DFT results

We ran CHGNet 0.3.0 (machine-learned potential) on Na2TaNbO6 (space group R3) (+2% biaxial strain in the (0001) plane, other dimensions held) and found that its E(ε) − E(0) is 6.471 meV/atom and its direction-averaged in-plane stress σip (positive for tension) is 3.904 GPa.
We ran r2SCAN+rVV10 on PbSnO2 (lead tin oxide) (space group P4mm) (+2.4% biaxial strain in the (001) plane) and found that its E(ε) − E(0) is 10.04 meV/atom and its direction-averaged in-plane stress σip (positive for tension) is 3.651 GPa.